r2SCAN+rVV10 run on OH-terminated amorphous SiO2 (4.1 OH nm⁻²), reaction O-H* + SiMe2Cl2 → O-SiMe2Cl* + HCl (SiMe2Cl2 = dichlorodimethylsilane), 1.45 nm² cell (remark: one patch of a glass that a learned potential made; the reference surface relaxed to a lower form; the slab has a lower form) finished: Si–O bond length of the newly formed bond in the product = 1.64 angstrom
r2SCAN+rVV10 run on a-Si3N4 with 4.3 NH2/nm² and 4.3 NH/nm², etch step (*N)3Si(NH2) + H2O(g) → (*N)2Si(NH2)(OH) + *NH (H2O breaking the Si-N back bond), at the Si that starts bonded to N at 1.72, N at 1.75, N at 1.77 and N at 1.77 Å, whose 1.77 Å bond breaks, 1.16 nm² cell (remark: its edge-sharing tetrahedra may be unusually reactive; one patch of a glass that a learned potential made; one site of one small amorphous model; the surface is metastable, as it has a lower form) finished: new Si-O bond length in the product = 1.64 angstrom, new N-H bond length in the product = 1.02 angstrom